Q: What does r²SCAN give for β-dicalcium silicate (P2_1/c)?
A: The fixed-lattice dE_VBM/dT at room temperature is 0.85 meV/K, the zero-point renormalization of the valence band maximum at fixed lattice parameters is 574 meV and the valence band edge shift at room temperature (fixed lattice) is 722 meV.

Task: estimate the r²SCAN result for cubic magnesium peroxide (remark: The zero-point shift is larger than 1.5 eV, far beyond any that we have tested, so it's doubtful).
Answer: fixed-lattice dE_VBM/dT at room temperature 0.37 meV/K, zero-point renormalization of the valence band maximum at fixed lattice parameters 437 meV and valence band edge shift at room temperature (fixed lattice) 483 meV